formula & symmetry & system & expt. & functional & remark & result \\
\hline
intermetallic ScTc$_{2}$ & P6$_{3}$/mmc & - & - & r²SCAN with the coupling to phonons & - & electronic specific heat coefficient γ calculated with r2SCAN 13.33 mJ/(mol K²) \\
zinc indium nitride (ZnIn$_{3}$N$_{4}$) & P$\bar{4}$3m & - & - & r²SCAN & - & K$_{0}$ 137 GPa \\
pilsenite (Bi4Te3) & R-3m & - & - & HSE06, intrinsic part, bands filled at 300 K & - & spin Hall conductivity (HSE06) 987 ħ/e S/cm; σ$_{SH}$ (HSE06, spin ∥ spin current) 125 ħ/e S/cm \\
cobalt nickel silicide (CoNiSi$_{4}$) & P4/mmm & - & - & PBEsol & - & square-wire resistivity ρ (w = 8 nm, T = 300 K) 24.6 micro-ohm cm \\
zinc nickel oxide (Zn$_{10}$Ni$_{3}$O$_{16}$) & C2/m & - & - & r²SCAN+U & - & volume per atom 10 Å3/atom \\
AgBS$_{2}$ (211) & I$\bar{4}$2d & - & - & r²SCAN & - & γ$_{surf}$ 0.3 J/m^2 \\
Cr2Os7C & P-6m2 & - & - & HSE06 & - & computed energy band gap 0.0 eV \\
intermetallic Li$_{3}$Sc$_{3}$Mg$_{2}$Pb$_{4}$ & P$\bar{4}$3m & temperature: 300, grain: 50 & - & Boltzmann equation in PET-MAD, on a structure that the potential relaxed and DFT didn't & - & orientationally averaged lattice thermal conductivity κ$_{lat}$ with grain-boundary scattering (d = 50 nm, T = 300 K, ML potential, BTE) 2.06 W/(m K) \\
sodium barium oxide (Na$_{2}$Ba$_{2}$O) & P6$_{3}$/mmc & - & - & r²SCAN & - & variation of reflectance R with polarisation at 633 nm 1 points; average interband ε$_{2}$ from 800 to 2500 nm 19.9; ⟨σ$_{abs}$⟩/V over the 700–1350 nm band for a small sphere in H₂O 16.0 μm² per μm³; ⟨σ$_{abs}$⟩/V over the 400–700 nm band for a small sphere in H₂O 74.9 μm² per μm³ \\
Sn2P2S6 & Cmc21 & - & - & HSEsol & without LO-TO splitting & ω$_{max}$(Γ) 621 cm⁻¹ \\
lanthanum selenide (La$_{3}$Se$_{4}$) & I$\bar{4}$3d & - & - & a learned potential, Reuss's bound at 300 K, on a structure that the potential relaxed and DFT didn't & - & bulk modulus in the Reuss approximation at 300 K computed with a machine-learned force field 70.5 GPa \\
dysprosium sulfide (DyS$_{2}$) & P2$_{1}$/c & - & - & r²SCAN+rVV10 with independent particles and HSE06's gap, at long wavelengths & - & static birefringence Δn (IPA) 0.511; index of refraction n(λ → ∞) at the independent-particle level 2.92 \\
LiN3 & Immm & - & LiN3 (C2/m): formation enthalpy 10.8 kJ/mol (298 K) & a learned potential, on a structure that the potential relaxed and DFT didn't & - & equilibrium volume V$_{0}$ from ML force field relaxation only (no DFT relaxation) 12.43 Å3/atom; MLIP formation energy (MLIP-relaxed structure, no DFT relaxation) 0.051 eV per atom; energy relative to competing phases from a machine-learning potential, on a geometry optimized with the potential but not with DFT 212 meV/atom \\
Sb$_{2}$SeSr$_{4}$ (100) & I$\bar{4}$2d & - & - & r²SCAN+rVV10 & - & γ$_{surf}$ 0.6 J/m^2 \\
In$_{4}$Na$_{16}$SiTe$_{12}$ & I23 & - & - & HSE06 & - & computed energy band gap 2.0 eV \\
magnesium beryllium sulfide (MgBeS$_{2}$) & Pna2$_{1}$ & (100) facet & - & r²SCAN & - & γ$_{surf}$ 0.6 J/m^2 \\